Within r2SCAN on r2SCAN+rVV10 geometries, a Cl atom (in Cl2OV; bonded to V; accepting an H bond from O; Cl-V 2.29 Å) of the adsorbed product of the step O-H* + VOCl3 → O-VOCl2* + HCl on hydroxylated α-Al2O3(0001), with 15.3 bridging OH per nm² (coverage 0.73 per nm²) (remark: the product may have lower forms) is found to have a Bader charge on Cl in the ground state of -0.58 e, a Cl Bader charge (core-hole state, incl. hole charge) of 0.07 e and a Bader electrons gained by the adsorbate upon core-hole creation (overestimates the charge transfer) of 0.26.
Within r2SCAN on r2SCAN+rVV10 geometries, a Cl atom (bonded to Al; one of 3 alike) of intact adsorbed AlCl3 on amorphous SiO2 with 4.1 F per nm² (coverage 0.69 per nm²) (remark: one small patch, and a learned potential made the glass; the surface is metastable, as it has a lower form) is found to have a Bader charge on Cl in the ground state of -0.79 e, a Cl Bader charge (core-hole state, incl. hole charge) of 0.03 e, a Bader electrons gained by the adsorbate upon core-hole creation (overestimates the charge transfer) of 0.06 and an initial-state ΔBE(Cl 2p3/2) range across like atoms (max − min) of 0.16 eV.
Within r2SCAN on r2SCAN+rVV10 geometries, a Cl atom (bonded to Hf of the surface) of reacted HfCl4 (split into Cl3Hf (on Hf and O) and Cl (on Hf)) on clean surface of HfO2 in the amorphous phase (0.84 nm⁻² coverage) (remark: one small patch, and a learned potential made the glass; other products may be lower) is found to have a Bader charge on Cl in the ground state of -0.66 e, a Cl Bader charge (core-hole state, incl. hole charge) of 0.07 e and a Bader electrons gained by the adsorbate upon core-hole creation (overestimates the charge transfer) of 0.23.
Within r2SCAN on r2SCAN+rVV10 geometries, a Cl atom (bonded to Si, and to Al of the surface; one of 2 alike) of intact adsorbed Si2Cl6 on pristine AlN(10-10) (1.08 nm⁻² coverage) (remark: at best metastable, as a reacted form is lower) is found to have a Bader charge on Cl in the ground state of -0.78 e, a Cl Bader charge (core-hole state, incl. hole charge) of -0.08 e, a Bader electrons gained by the adsorbate upon core-hole creation (overestimates the charge transfer) of 0.15 and an initial-state ΔBE(Cl 2p3/2) range across like atoms (max − min) of 0.17 eV.
A Cl atom (bonded to P, and to Rh of the surface) of intact adsorbed PCl3 on Rh(111) (clean surface) (1.01 nm⁻² coverage) was studied in r2SCAN on r2SCAN+rVV10 geometries (remark: at best metastable, as a reacted form is lower), where its Bader charge on Cl in the ground state equals -0.44 e, its Cl Bader charge (core-hole state, incl. hole charge) equals 0.01 e and its Bader electrons gained by the adsorbate upon core-hole creation (overestimates the charge transfer) equals 0.74.
an extra Cl atom in amorphous W2N (in one cell, at the highest saddle of the easiest endless path, with nearby atoms W 2.38, W 2.39, W 2.46, N 2.54, N 2.58, N 2.63, W 2.84, W 2.89, W 2.97 Å away) was studied in r2SCAN meta-GGA (remark: a learned potential made the glass), where its Cl net atomic charge (Bader partitioning) equals -0.68 e, its approximate partial volume of Cl equals 16.7 Å³ and its maximum atomic displacement in the host (occurring for N) equals 1.79 angstrom.